Formula  Space group  Case  Method  Remark  ΔEf [eV]
orthorhombic PdPtSi₂  Pmn2₁  Pd_{Pt}⁰ defect, 32-atom cell, chemical potentials of the pure elements  DFT-PBEsol  doubtful: it includes the strain energy of another functional's geometry  0.3